DFT results

When n-type conduction in SrBa₅S₆ [C2/m] is calculated with HSE06 + SOC, the Seebeck coefficient at 600 K (doping 1e+18 per cm³) is -590 μV/K, the Seebeck coefficient at 600 K (doping 1e+19 per cm³) is -392 μV/K, the Seebeck coefficient at 600 K (doping 1e+20 per cm³) is -202 μV/K and the Seebeck coefficient at 600 K (doping 1e+21 per cm³) is -58 μV/K.

We ran r2SCAN on wurtzite ZnTe [P6₃mc] and found that its rms displacement along one axis (Zn, 0 K) is 5.0 pm, its rms displacement along one axis (Zn, 300 K) is 12.5 pm, its rms displacement along one axis (Te, 0 K) is 3.9 pm and its rms displacement along one axis (Te, 300 K) is 10.7 pm.

When n-type conduction in Ag₂SiSe₃ [P2₁/c] is calculated with HSE06 + SOC, the Seebeck coefficient at 600 K (doping 1e+18 per cm³) is -366 μV/K, the Seebeck coefficient at 600 K (doping 1e+19 per cm³) is -180 μV/K and the Seebeck coefficient at 600 K (doping 1e+20 per cm³) is -60 μV/K.

When Ir₃WTi₄ [I4/mmm] is calculated with PBEsol + SOC, the resistivity at 300 K (a) is 34 μΩ cm and the resistivity at 300 K (c) is 76 μΩ cm.

When n-type conduction in Nb₂SrKO₆F [Immm] is calculated with HSE06 + SOC, the highest power factor over relaxation time (300 K) is 9.8 ×10¹⁰ W/(m K² s), the highest power factor over relaxation time (600 K) is 20 ×10¹⁰ W/(m K² s) and the highest power factor over relaxation time (900 K) is 29 ×10¹⁰ W/(m K² s).

When orthorhombic perovskite TcSrO₃ [Pnma] is calculated with r2SCAN and HSE06, the highest polar longitudinal frequency is 779 cm-1.

We ran r2SCAN+U and HSE06 on Ti₂KF₇ [P2/m] and found that its static permittivity is 9.2.

When ScZrN2 [R-3m] is calculated with r2SCAN, the phonon-limited resistivity at 300 K is 13.0 μΩ cm.

We ran r2SCAN + SOC on n-type conduction in ordered Sb₂Se₂.₆₂₅S₀.₃₇₅ [P1̄] (remark: The undoped crystal's own electrons and holes change the coefficient by 10 μV/K or more up to 10¹⁸ per cm³ at 900 K, and the second set's often at heavier doping and lower temperature too. Those values hang on the gap, and on giving electrons and holes the same relaxation time. r2SCAN usually makes a gap too narrow) and found that its highest power factor over relaxation time (300 K) is 11 ×10¹⁰ W/(m K² s), its highest power factor over relaxation time (600 K) is 19 ×10¹⁰ W/(m K² s) and its highest power factor over relaxation time (900 K) is 24 ×10¹⁰ W/(m K² s).

We ran r2SCAN + SOC on holes in LaS2 [Pnma] (remark: The undoped crystal's own electrons and holes change the coefficient by 10 μV/K or more up to 10¹⁸ per cm³ at 900 K, and the second set's often at heavier doping and lower temperature too. Those values hang on the gap, and on giving electrons and holes the same relaxation time. r2SCAN usually makes a gap too narrow. HSE06 gives these bands a gap of 1.30 eV) and found that its highest power factor over relaxation time (300 K) is 14 ×10¹⁰ W/(m K² s), its highest power factor over relaxation time (600 K) is 30 ×10¹⁰ W/(m K² s) and its highest power factor over relaxation time (900 K) is 41 ×10¹⁰ W/(m K² s).

When Cu4HfSe4 [I-42m] (at 300 K) is calculated with r2SCAN, the lattice thermal conductivity (a) is 2.4 W/(m K), the lattice thermal conductivity (b) is 2.4 W/(m K) and the lattice thermal conductivity (c) is 1.9 W/(m K).

When LiFe(SeO3)2 [I-42d] is calculated with r2SCAN+U and HSE06, the strongest infrared line is 710 cm-1, the strongest infrared line's intensity is 1678 km/mol, the total infrared intensity is 7518 km/mol and the highest polar longitudinal frequency is 851 cm-1.

When ZnTeO₄ [Pnc2] is calculated with r2SCAN, the strongest Raman line is 722 cm-1, the strongest Raman line percent of area is 74, the strongest Raman line efficiency is 1800 ×10⁻⁹ per cm per sr, the total Raman efficiency is 2400 ×10⁻⁹ per cm per sr and the mean electronic permittivity is 4.52.

When KNaC2 [Pnma] is calculated with r2SCAN, the highest polar longitudinal frequency is 1891 cm-1.

We ran r2SCAN+rVV10 on BiAlBr6 [P-1] and found that its calculated least direct gap is 3.04 eV and its calculated band gap with spin-orbit coupling is 2.25 eV.

When holes in GeF₂ [P2₁2₁2₁] is calculated with HSE06 + SOC, the Seebeck coefficient at 600 K (doping 1e+18 per cm³) is 679 μV/K, the Seebeck coefficient at 600 K (doping 1e+19 per cm³) is 481 μV/K, the Seebeck coefficient at 600 K (doping 1e+20 per cm³) is 286 μV/K and the Seebeck coefficient at 600 K (doping 1e+21 per cm³) is 117 μV/K.